Calculated properties

| crystal | case | theory | remark | stable charge across the gap of monolayer WS2 [e] |
|---|---|---|---|---|
| an O dangling bond (backed by two Hf) with added H near the interface of amorphous HfO2 on monolayer WS2 | 1.5 Å into the amorphous HfO2 from interface 2 | HISS | one site in one model; shallow levels aren't counted; a lower structure may be missing | 0.00 |